First-principles data

| crystal | symmetry | functional | B_0 [GPa] | experimental value |
|---|---|---|---|---|
| In2GaAsSb2 | P3m1 | GGA-PBE | 42 | - |
| Pt | Fm-3m | RPBE | 231 | bulk modulus 278 GPa (compressibility) |
| TaAsO | C2/m | SevenNet-l3i5 (machine-learned potential) | 81 | - |
| Zr8CN7 | No. 12 | GGA-PBE | 246 | - |
| HfSi3O8 | No. 10 | PET-MAD-S 1.6+D3(BJ) (machine-learned potential) | 278 | - |
| MgGaScO4 | No. 160 | MACE-MPA-0 (machine-learned potential) | 153 | - |
| Sn2Ag5Pd | No. 25 | MACE-MPA-0 (machine-learned potential) | 72 | - |
| SiSn | P3m1 | r²SCAN | 64 | - |
| Pt2NbY | No. 38 | SevenNet-0 (machine-learned potential) | 135 | - |
| TiNbSr2O6 | No. 123 | MACE-MPA-0 (machine-learned potential) | 173 | - |
| CoIn | No. 221 | PET-OMat-S (machine-learned potential) | 121 | - |
| Ga2In2SbAs3 | No. 6 | MACE-MPA-0+D3(BJ) (machine-learned potential) | 57 | - |